Calculations on V2Ni3Si (space group P63/mmc) with DFT-r2SCAN yield a shear modulus of elasticity of 121 GPa and an elastic modulus of 306 GPa.